DFT results

| Crystal | Symmetry | Case | Functional | Result |
|---|---|---|---|---|
| Ca₂Au | No. 64 | uniaxial [100] strain of +0.5% | DFT-LDA | density of states within about 0.2 eV of the Fermi level 0.802 states/eV per atom |
| HfWSi₂C₄ | No. 156 | - | BLYP | density of states within about 0.2 eV of the Fermi level 0.317 states/eV per atom |
| VWPd₂ | No. 65 | - | WC | density of states within about 0.2 eV of the Fermi level 0.903 states/eV per atom; mean Fermi velocity 3.538 10⁵ m/s |
| Fe₅Ga | No. 65 | - | r2SCAN+rVV10 | density of states within about 0.2 eV of the Fermi level 0.530 states/eV per atom; spin polarisation near the Fermi level -33.38 %; largest spin moment on one atom 2.818 μB |
| Y₂Ag₂Ga | No. 65 | - | TM | density of states within about 0.2 eV of the Fermi level 0.710 states/eV per atom |
| Pd4S | P-421c | +2% uniaxial strain along [110] | TASK | density of states within about 0.2 eV of the Fermi level 0.489 states/eV per atom |
| Nb₂PtAu | No. 65 | - | GGA-PBEsol | density of states within about 0.2 eV of the Fermi level 0.647 states/eV per atom; mean Fermi velocity 5.112 10⁵ m/s; shear modulus (Hill average) 101.8 GPa; Young's modulus (Hill average) 266.0 GPa; Drude plasma energy (mean over directions) 6.161 eV; resistivity times mean free path, ρλ (mean over directions) 8.623 10⁻¹⁶ Ω m² |
| LaZnAl | Imma | - | r2SCAN+SOC | density of states within about 0.2 eV of the Fermi level 0.544 states/eV per atom |
| RuIrCuAl₃ | No. 10 | - | v2-sregTM | density of states within about 0.2 eV of the Fermi level 0.402 states/eV per atom |
| L12 TiAl3 | Pm-3m | - | GGA-PBEsol | density of states within about 0.2 eV of the Fermi level 0.599 states/eV per atom; mean Fermi velocity 5.058 10⁵ m/s |
| MnP-type WP | - | - | r2SCAN+SOC | density of states within about 0.2 eV of the Fermi level 0.372 states/eV per atom |
| Rh₅Pt | No. 123 | - | MN12-L | density of states within about 0.2 eV of the Fermi level 1.152 states/eV per atom |
| FeCr₂S₄ | No. 12 | under 12 GPa | AM05 | density of states within about 0.2 eV of the Fermi level 0.607 states/eV per atom |
| SrMgPtGe₂ | No. 119 | - | r2SCAN+D3(BJ)-ATM | density of states within about 0.2 eV of the Fermi level 0.304 states/eV per atom |
| Ti₃AuN | No. 221 | +3% equibiaxial strain in (001) | DFT-LDA | density of states within about 0.2 eV of the Fermi level 1.075 states/eV per atom; largest spin moment on one atom 0.001 μB |
| HfTi3N4 | I4/mmm | - | HSE | density of states within about 0.2 eV of the Fermi level 0.322 states/eV per atom |